At the r2SCAN level, tetragonal CaRh2Ga2 (No. 139) shows a shear modulus μ of 42 GPa and a Young's modulus of 110 GPa.
At the r2SCAN level, tetragonal CsTb7Ni4Cu12Si14Sb2 (No. 123) shows a shear modulus μ of 56 GPa and a Young's modulus of 138 GPa.
According to r2SCAN, orthorhombic KBC7 (No. 47) has a shear modulus μ of 69 GPa and a Young's modulus of 170 GPa.
At the r2SCAN+rVV10 level, monoclinic KTmZrSe4 (No. 14) shows a shear modulus μ of 30 GPa and a Young's modulus of 75 GPa.
At the PBEsol level, tetragonal SmPtGe (No. 109) shows a shear modulus μ of 33 GPa and a Young's modulus of 92 GPa.
At the r2SCAN level, Ca3Si2Te6 (P-31c) shows a shear modulus μ of 16 GPa and a Young's modulus of 39 GPa.
According to r2SCAN+U, LiFeO2 (Pna21) has a shear modulus μ of 41 GPa and a Young's modulus of 106 GPa.
According to r2SCAN, trigonal MgZn5O6 (No. 157) has a shear modulus μ of 43 GPa and a Young's modulus of 118 GPa.
At the r2SCAN+rVV10 level, hexagonal Cs2Mo3Re3Sb3Se3 (No. 174) shows a shear modulus μ of 17 GPa and a Young's modulus of 44 GPa.
According to r2SCAN+rVV10, 2H-tungsten(IV) sulfide has a shear modulus μ of 43 GPa and a Young's modulus of 105 GPa. In the lab, WS2 (P63/mmc) shows a Young's modulus of 302.4 GPa (monolayer).
According to r2SCAN, trigonal Cu29Be3Ge4 (No. 157) has a shear modulus μ of 46 GPa and a Young's modulus of 127 GPa.
According to r2SCAN, Rb2In3Re5O20 (C2) has a shear modulus μ of 7 GPa and a Young's modulus of 18 GPa.
At the r2SCAN level, tetragonal Mg2NiRhAs2 (No. 115) shows a shear modulus μ of 35 GPa and a Young's modulus of 94 GPa.
According to r2SCAN+rVV10, Ge2SeS (R3m) has a shear modulus μ of 27 GPa and a Young's modulus of 66 GPa.
According to r2SCAN, YCo3Ga2 (Cmmm) has a shear modulus μ of 69 GPa and a Young's modulus of 174 GPa.
According to r2SCAN, monoclinic Hf3Ti3C5O (No. 8) has a shear modulus μ of 185 GPa and a Young's modulus of 437 GPa.
At the r2SCAN level, tetragonal Nb12N13 (No. 119) shows a shear modulus μ of 213 GPa and a Young's modulus of 526 GPa.
According to r2SCAN+rVV10, orthorhombic RbSr5Cr8P8 (No. 38) has a shear modulus μ of 19 GPa and a Young's modulus of 48 GPa.
At the r2SCAN level, rhombohedral Zr3B4C (No. 166) shows a shear modulus μ of 216 GPa and a Young's modulus of 496 GPa.
According to r2SCAN, triclinic Zn20Ge2Si18AsN39 (No. 1) has a shear modulus μ of 119 GPa and a Young's modulus of 300 GPa.
At the PBEsol level, YScSi (I4/mmm) shows a shear modulus μ of 51 GPa and a Young's modulus of 125 GPa.
According to r2SCAN, hexagonal YAgO2 (No. 194) has a shear modulus μ of 31 GPa and a Young's modulus of 84 GPa.
According to r2SCAN, monoclinic CsAsSe2 (No. 15) has a shear modulus μ of 4 GPa and a Young's modulus of 10 GPa.
According to r2SCAN, monoclinic Cs2Cu4TiMoTe4Se4 (No. 5) has a shear modulus μ of 12 GPa and a Young's modulus of 29 GPa.
At the r2SCAN level, tetragonal Si40C39 (No. 82) shows a shear modulus μ of 188 GPa and a Young's modulus of 439 GPa.
At the r2SCAN level, rhombohedral Ca3Bi2Al2O3 (No. 155) shows a shear modulus μ of 33 GPa and a Young's modulus of 83 GPa.
According to r2SCAN+rVV10, In7SnCAs7S32 (P1) has a shear modulus μ of 13 GPa and a Young's modulus of 32 GPa.
According to r2SCAN, LaOBr (P4/nmm) has a shear modulus μ of 28 GPa and a Young's modulus of 68 GPa.
At the r2SCAN level, monoclinic Zr5IrTe3 (No. 12) shows a shear modulus μ of 37 GPa and a Young's modulus of 97 GPa.
According to r2SCAN, orthorhombic RhIrPt (No. 59) has a shear modulus μ of 148 GPa and a Young's modulus of 382 GPa.
At the r2SCAN level, rhombohedral Ag4ZnGa3O8 (No. 166) shows a shear modulus μ of 43 GPa and a Young's modulus of 118 GPa.
At the r2SCAN level, tetragonal Rb3Mg2Cl7 (No. 139) shows a shear modulus μ of 14 GPa and a Young's modulus of 35 GPa.